{"compound": "ScTaO4", "space_group": "C2/m", "system": "temperature: 300", "method": "Boltzmann equation in PBEsol", "average lattice thermal conductivity at 300 K from the Boltzmann transport equation (PBEsol) [W m⁻¹ K⁻¹]": 9.20}